| crystal | space group | case | functional | electron affinity [eV] |
|---|---|---|---|---|
| Cu2BaSb2Se6(010) surface | P-1 | film 13.6 angstroms in thickness | HISS | 4.59 |
| HgSbP | P3m1 | (11-20) surface, 5.8 Å film | HSE06 | 3.67 |